Simulation summary

Within r²SCAN, the Br_O defect in m-HfO2 (defect charge +1, O site with CN = 3, host d(O–Hf) = 2.04–2.14 Å) is found to have an avg. Bader charge (3 O sites, 2.9 Å from defect center) of -1.33 e, a Bader charge of one O atom 3.0 Å from the defect center (lower value of the 2 types at that distance) of -1.36 e, a q_Bader(O) for one atom 3.0 Å from the defect center (higher of 2 distinct values at this distance) of -1.30 e, a Bader atomic charge at a single Hf site (distance to defect centre: 3.1 Å) of 2.65 e, a Bader atomic charge at a single O site (distance to defect centre: 3.2 Å) of -1.30 e and a Bader atomic charge at a single Hf site (distance to defect centre: 3.3 Å) of 2.65 e. Within r2SCAN on r2SCAN+rVV10 geometries, an O atom (in O3; bonded to 2 O) of reacted O3 (turned into CH3O3 (with CH3 from the slab, on Si)) on α-cristobalite SiO2(101) slab terminated by 2.4 Me3SiO and 2.4 OH groups per nm² of surface (θ = 0.61 nm⁻²) (remark: one of several forms of this termination; other products may be lower) is found to have an atoms-in-molecules (AIM) charge on O in the ground state of -0.06 e. A surface O atom (bonded to H and Al, and to Si of the adsorbate; 0.5 Å below the adsorbate-free surface's top heavy atom) beside intact adsorbed SiI4 on a-Al2O3 functionalized with OH at 7.2 groups/nm² (θ = 0.90 nm⁻²) was studied in r2SCAN on r2SCAN+rVV10 geometries (remark: one small patch, and a learned potential made the glass; the surface is metastable, as it has a lower form; at best metastable, as a reacted form is lower), where its atoms-in-molecules (AIM) charge on O in the ground state equals -1.55 e and its Q_Bader of O (final state, incl. core-hole charge) equals -1.17 e.